Task: estimate the PBEsol result for w-AlN:Gd with Gd at 8.33% of cation sites (zero external stress, single Al₄₄Gd₄N₄₈ SQS cell, concerted ferroelectric switching via layered hexagonal geometry).
Answer: spontaneous polarization (half the charge switched along c) 126.2 μC/cm²

Q: What does r²SCAN+rVV10 give for w-ZnO:Mg with Mg at 66.7% of cation sites (ε = +1% (biaxial), (0001) film, Mg₃₂Zn₁₆O₄₈ SQS supercell, collective wurtzite-to-wurtzite inversion via the layered-hexagonal geometry)?
A: The spontaneous polarization (half the charge switched along c) is 73.0 μC/cm², the mean travel of the anions relative to the cations is 1.059 Å and the effective charge of an anion over its travel is -2.03 e.

Q: What does r2SCAN give for orthorhombic Pca2₁ Hf₀.₅Zr₀.₅O₂ ((001) film, +1% biaxial strain, Hf₁₆Zr₁₆O₆₄ SQS cell, homogeneous polarization switching with polar and spacer layers interchanged) (remark: not checked against measurements)?
A: The spontaneous polarization (half the charge switched along c) is 48.0 μC/cm².

Task: estimate the r²SCAN+rVV10 result for polar orthorhombic (Pca21) ZrO2 (stress-free, uniform polarization reversal through the tetragonal structure).
Answer: spontaneous polarization (half the charge switched along c) 53.7 μC/cm², mean travel of the anions relative to the cations 0.576 Å and effective charge of an anion over its travel -1.97 e

Q: What does PBEsol give for w-ZnO:Mg with Mg at 16.7% of cation sites (ε = +1% (biaxial), (0001) film, Zn₄₀Mg₈O₄₈ SQS supercell, collective wurtzite-to-wurtzite inversion via the layered-hexagonal geometry)?
A: The spontaneous polarization (half the charge switched along c) is 80.0 μC/cm².

Q: What does r2SCAN give for w-GaN:Sc with Sc at 16.7% of cation sites (ε = +1% (biaxial), (0001) film, Ga₄₀Sc₈N₄₈ SQS supercell, collective wurtzite-to-wurtzite inversion via the layered-hexagonal geometry)?
A: The spontaneous polarization (half the charge switched along c) is 121.5 μC/cm².

Q: What does PBEsol give for polar orthorhombic (Pca21) HfO2 ((011) film at -2% biaxial strain, uniform polarization reversal with the polar and spacer layers swapping roles) (remark: not checked against measurements)?
A: The spontaneous polarization (half the charge switched along c) is 58.4 μC/cm².

Q: What does LDA give for w-ZnO:Mg with Mg at 50% of cation sites (zero external stress, single Zn₂₄Mg₂₄O₄₈ SQS cell, concerted ferroelectric switching via layered hexagonal geometry)?
A: The spontaneous polarization (half the charge switched along c) is 82.7 μC/cm².

Q: What does PBEsol give for P6_3mc AlN (uniform switching path through layered-hexagonal, (0001) film, ε_biax = +1%)?
A: The spontaneous polarization (half the charge switched along c) is 128.9 μC/cm².

Q: What does PBEsol give for w-AlN:Sc with Sc at 41.7% of cation sites (ε = 0% (biaxial), (0001) film, Al₂₈Sc₂₀N₄₈ SQS supercell, collective wurtzite-to-wurtzite inversion via the layered-hexagonal geometry)?
A: The spontaneous polarization (half the charge switched along c) is 98.3 μC/cm².

Task: estimate the PBEsol result for w-AlN with 25% Sc on the cation sublattice, ordered as complete columns parallel to c (homogeneous ferroelectric switching via the layered hexagonal (h-BN-like) state, Al₃₆Sc₁₂N₄₈ supercell, zero external stress).
Answer: spontaneous polarization (half the charge switched along c) 115.4 μC/cm²

Q: What does r²SCAN+rVV10 give for w-GaN:B with B at 25% of cation sites (zero external stress, single Ga₃₆B₁₂N₄₈ SQS cell, concerted ferroelectric switching via layered hexagonal geometry)?
A: The spontaneous polarization (half the charge switched along c) is 144.7 μC/cm², the mean travel of the anions relative to the cations is 1.197 Å and the effective charge of an anion over its travel is -2.96 e.

Q: What does LDA give for w-GaN:Y with Y at 8.33% of cation sites (ε = -1% (biaxial), (0001) film, Ga₄₄Y₄N₄₈ SQS supercell, collective wurtzite-to-wurtzite inversion via the layered-hexagonal geometry)?
A: The spontaneous polarization (half the charge switched along c) is 134.1 μC/cm².

Task: estimate the LDA result for wz-GaN with Sc on 50% of all cation sites, ordered into alternate cation layers along c (homogeneous ferroelectric switching via the layered hexagonal (h-BN-like) state, Ga₂₄Sc₂₄N₄₈ supercell, zero external stress).
Answer: spontaneous polarization (half the charge switched along c) 108.4 μC/cm²

Task: estimate the PBEsol result for w-ZnO:Mg with Mg at 50% of cation sites (ε = +1% (biaxial), (0001) film, Zn₂₄Mg₂₄O₄₈ SQS supercell, collective wurtzite-to-wurtzite inversion via the layered-hexagonal geometry).
Answer: spontaneous polarization (half the charge switched along c) 75.9 μC/cm²

Q: What does r2SCAN give for wz-Zn₀.₆₇Mg₀.₃₃O with Ga and compensating vacancies on 12.5% and 6.25% of the cation lattice sites, respectively (zero external stress, single Zn₂₃Mg₁₆Ga₆O₄₈ SQS cell, concerted ferroelectric switching via layered hexagonal geometry)?
A: The spontaneous polarization (half the charge switched along c) is 74.0 μC/cm².